compound & symmetry & system & method & remark & result \\
\hline
YSeF & #12 & - & r²SCAN+D3(BJ)-ATM & - & average electronic part of the relative permittivity 5.035; isotropically averaged refractive index n(λ → ∞) 2.244 \\
PbSr$_3$Te$_4$ & #47 & - & DFT-r2SCAN & - & average electronic part of the relative permittivity 7.378; isotropically averaged refractive index n(λ → ∞) 2.716 \\
TaTl$_2$KO$_4$ & #8 & -0.5% (001) biaxial strain & AK13 & - & average electronic part of the relative permittivity 3.482; isotropically averaged refractive index n(λ → ∞) 1.866 \\
Pb3CaTe4 & Cmmm & - & DFT-PBEsol & doubtful & average electronic part of the relative permittivity 18.73; lattice thermal conductivity at 300 K, averaged over x, y and z 2.085 W/m·K; isotropic average of the lattice thermal conductivity tensor at 300 K in the absence of isotopic disorder 2.094 W/m·K; isotropically averaged refractive index n(λ → ∞) 4.327 \\
FrRbK2OBr2 & I4mm & on the lattice of FrRbK2OI2 & DFT-PBEsol & doubtful & average electronic part of the relative permittivity 2.827; isotropically averaged refractive index n(λ → ∞) 1.681 \\
CaSr$_2$BaSe$_2$S$_2$ & #10 & - & r²SCAN+D3(BJ)-ATM & - & average electronic part of the relative permittivity 4.644; isotropically averaged refractive index n(λ → ∞) 2.155 \\
SnAgBaNaTe$_4$ & #82 & - & DFT-r2SCAN & doubtful & average electronic part of the relative permittivity 7.444; isotropically averaged refractive index n(λ → ∞) 2.728 \\
orthorhombic BeSiN2 & Pna21 & at 5 GPa & r²SCAN+D3(BJ)-ATM & - & average electronic part of the relative permittivity 4.258; isotropically averaged refractive index n(λ → ∞) 2.063 \\
Rb2LiInBr2Cl4 & P-1 & - & r²SCAN+D4 & - & average electronic part of the relative permittivity 2.791; isotropically averaged refractive index n(λ → ∞) 1.671 \\
CsClBr6 & R-3m & - & PBEsol+D3(BJ) & - & average electronic part of the relative permittivity 4.859; isotropically averaged refractive index n(λ → ∞) 2.204 \\
GaAlRbCsS$_4$ & #5 & - & DFT-r2SCAN & - & average electronic part of the relative permittivity 3.375; isotropically averaged refractive index n(λ → ∞) 1.837 \\
CsTlCu2Cl4 & I222 & - & DFT-PBEsol & - & average electronic part of the relative permittivity 3.536; isotropically averaged refractive index n(λ → ∞) 1.880 \\
ScAlSe2O6F2 & Pm & - & r²SCAN+D3(BJ)-ATM & - & average electronic part of the relative permittivity 3.159; isotropically averaged refractive index n(λ → ∞) 1.777 \\
BaPb5Sr2Ta4O18 & P-6 & - & DFT-PBEsol & - & average electronic part of the relative permittivity 5.028; isotropically averaged refractive index n(λ → ∞) 2.242; birefringence Δn (n$_e$ − n$_o$) -0.361 \\
HgBe$_3$Te$_4$ & #215 & - & DFT-PBEsol & doubtful & average electronic part of the relative permittivity 9.334; isotropically averaged refractive index n(λ → ∞) 3.055 \\
BaTaNbO6 & Cm & - & DFT-PBEsol & - & average electronic part of the relative permittivity 4.089; isotropically averaged refractive index n(λ → ∞) 2.022 \\
Sr$_2$SeS$_5$ & #1 & - & DFT-r2SCAN & doubtful & average electronic part of the relative permittivity 5.348; isotropically averaged refractive index n(λ → ∞) 2.313 \\
WScN$_3$ & #11 & - & DFT-PBEsol & doubtful & average electronic part of the relative permittivity 8.920; isotropically averaged refractive index n(λ → ∞) 2.987 \\
Mg$_2$Sr$_3$BaAs$_3$P & #8 & - & DFT-r2SCAN & - & average electronic part of the relative permittivity 7.496; isotropically averaged refractive index n(λ → ∞) 2.738 \\
Ba2HfS4 & I4/mmm & -1.5% biaxial strain in the (001) plane & HLE16 & doubtful & average electronic part of the relative permittivity 5.825; isotropically averaged refractive index n(λ → ∞) 2.414 \\
ZnCd$_2$BeSe$_4$ & #160 & at the lattice parameters of BeCd$_2$ZnS$_4$ & DFT-PBEsol & doubtful & average electronic part of the relative permittivity 7.334; isotropically averaged refractive index n(λ → ∞) 2.708 \\
GeHfO$_4$ & #65 & - & DFT-PBEsol & - & average electronic part of the relative permittivity 4.770; isotropically averaged refractive index n(λ → ∞) 2.184 \\
LiIrS2 & R-3m & - & DFT-PBEsol & doubtful & average electronic part of the relative permittivity 11.45; isotropically averaged refractive index n(λ → ∞) 3.384 \\
BiCdInBr$_4$Cl$_2$ & #5 & - & EV93 & - & average electronic part of the relative permittivity 3.842; isotropically averaged refractive index n(λ → ∞) 1.960 \\
In$_2$Cu$_3$ScO$_6$ & #164 & - & DFT-PBEsol & doubtful & average electronic part of the relative permittivity 5.756; lattice thermal conductivity at 300 K, averaged over x, y and z 16.89 W/m·K; phonon thermal conductivity perpendicular to the c-axis at 300 K 16.36 W/m·K; c-axis component of the lattice thermal conductivity tensor at 300 K 17.97 W/m·K; isotropic average of the lattice thermal conductivity tensor at 300 K in the absence of isotopic disorder 17.19 W/m·K; isotropically averaged refractive index n(λ → ∞) 2.399 \\
HgCdS$_2$ & #122 & - & DFT-r2SCAN & doubtful & average electronic part of the relative permittivity 7.373; isotropically averaged refractive index n(λ → ∞) 2.715 \\
Al2PSb & Pmc21 & -1.2% uniaxial strain along [001] & DFT-r2SCAN & doubtful & average electronic part of the relative permittivity 8.992; isotropically averaged refractive index n(λ → ∞) 2.999 \\
Na2YScTe4 & P2/m & - & PBEsol+D3(BJ)-ATM & doubtful & average electronic part of the relative permittivity 9.063; isotropically averaged refractive index n(λ → ∞) 3.010 \\
Ra$_2$NaO$_6$Br & #225 & - & DFT-PBEsol & doubtful & average electronic part of the relative permittivity 4.107; isotropically averaged refractive index n(λ → ∞) 2.026 \\
Mg3ZnSe4 & Amm2 & +2% biaxial strain in the (010) plane, other dimensions held & r²SCAN+D4 & - & average electronic part of the relative permittivity 4.514; isotropically averaged refractive index n(λ → ∞) 2.125 \\
IrLiSe₂ & #166 & on the lattice of LiIrS2 & r²SCAN+D3(BJ) & doubtful & average electronic part of the relative permittivity 12.98; isotropically averaged refractive index n(λ → ∞) 3.603 \\
ZrLi$_2$Se$_3$ & #12 & - & DFT-PBEsol & doubtful & average electronic part of the relative permittivity 9.528; isotropically averaged refractive index n(λ → ∞) 3.087 \\